Computed values

Stillinger-Weber (force field) gives CdZn7S6Se2 (P3m1) a volume of 21.2 Å³ per atom.
PBEsol gives Ni<sub>2</sub>Pd<sub>4</sub>Au<sub>3</sub>In<sub>3</sub> (P3m1) a formation energy of -0.24 eV per atom.
vdW-DF-C09 predicts that ZrTiV<sub>3</sub>Ir (R3m) has a density of states within about 0.2 eV of the Fermi level of 0.601 states/eV per atom.
N12 predicts that BaCo<sub>2</sub>GaAs (Cmme) (ferromagnetic) has a density of states within about 0.4 eV of the Fermi level of 0.720 states/eV per atom, a spin polarisation near the Fermi level of 1.73 % and a largest spin moment on one atom of 0.211 μB.
HSE06 gives Zr<sub>3</sub>Rh<sub>2</sub>PdAlIn<sub>2</sub> (Amm2) (-2% biaxial strain parallel to (001)) a volume of 18.0 Å³ per atom.
PBEsol gives ZrV<sub>2</sub>N (P4/nmm) a volume of 12.7 Å³ per atom.
PBEsol+DMFT gives NiCo<sub>2</sub>Cu<sub>2</sub>Al (Imm2) a calculated band gap of 0.00 eV.
rMS-RPBEl gives V3WSi2C6 (P3m1) (P3m1 order with 8% unlike pairs) (remark: doubtful: it includes the strain energy of another functional's geometry) an energy relative to the P3m1 order with 0% unlike pairs of -0.644 meV/atom.
WC gives Co<sub>2</sub>AlSi<sub>2</sub> (P-3m1) (-1% biaxial strain parallel to (0001)) a density of states within about 0.2 eV of the Fermi level of 0.281 states/eV per atom.
PET-OMAD-S (machine-learned potential) predicts that Sc<sub>2</sub>Se<sub>3</sub> (Fddd) (-1% biaxial strain parallel to (001)) has an energy relative to the unstrained cell of 1.476 meV/atom and a mean in-plane stress, positive in tension of -1.042 GPa.
PBEsol+DMFT gives B20 MnSi (P2<sub>1</sub>3) a largest lasting moment of a d shell in the paramagnet of 0.665 μB, a largest instantaneous moment of a d shell of 1.958 μB and a mass enhancement of the quasiparticles of 1.829.
RPA@PBEsol gives Nb4ZrB6 (Cmmm) (remark: doubtful: it includes the strain energy of another functional's geometry) a formation energy of -0.89 eV per atom.
HSE06 predicts that Ir<sub>4</sub>Sb<sub>4</sub>TeS<sub>3</sub> (R3) has a density of 10.62 g/cm³, a mean distance to the nearest neighbour of 2.505 Å, a lattice constant a of 8.748 Å, a lattice constant c of 10.48 Å and a mean distance from the Sb site to its 4 nearest neighbours of 2.592 Å.
PBEsol gives YGa<sub>6</sub>As<sub>7</sub> (R3m) a volume of 24.0 Å³ per atom.
SOGGA gives TaCo (Pm-3m) (remark: not the ground state) an orbital moment of the most magnetic element of 0.106 μB.
r2SCAN predicts that GaBNP (C2/m) has a mean electron effective mass of 0.43 electron masses.
r2SCAN predicts that Sc<sub>3</sub>HfAg<sub>4</sub> (I4/mmm) (I4/mmm ordering, 42% unlike pairs) has a formation energy of -0.17 eV per atom.
r²SCANh+SOC gives SiS<sub>2</sub> (P2<sub>1</sub>/c) (in the GeS<sub>2</sub> lattice) a calculated smallest direct gap of 3.878 eV.
PBE predicts that DyPr<sub>4</sub>Fe<sub>25</sub> (Cmmm) has a volume of 14.9 Å³ per atom.
PBEsol predicts that FePd<sub>2</sub>Se<sub>2</sub> (Ibam) (-1.6% [010] uniaxial strain) has a density of states within about 0.2 eV of the Fermi level of 0.513 states/eV per atom, a largest spin moment on one atom of 0.000 μB, an energy relative to the unstrained cell of 1.894 meV/atom and a uniaxial stress, positive in tension of -2.730 GPa.
LAK gives CoRhPt<sub>4</sub> (Cmmm) (remark: doubtful) a volume of 15.3 Å³ per atom.
r2SCAN gives CsKLaBiS<sub>4</sub> (P2/m) (remark: doubtful) a hole mass (harmonic mean over directions) of 0.915 m_e.
r²SCAN+D3(BJ) predicts that Sn<sub>5</sub>SSe<sub>5</sub>Te<sub>4</sub> (P3m1) (-1% biaxial strain parallel to (0001)) has a volume of 28.1 Å³ per atom.
BEEF-vdW gives PtFe6Ni7 (P4/mmm) (at 6 GPa) a net magnetic moment of 1.45 μB per atom.